DFT results

r²SCAN with HSE06 band edges predicts that Pt vacancy in KPt2S3 in R-3m (site 9e at 0.5 0 0, in the growth that favours it most) (remark: further charges may be stable) has a defect formation enthalpy with the Fermi energy at midgap of 1.32 eV.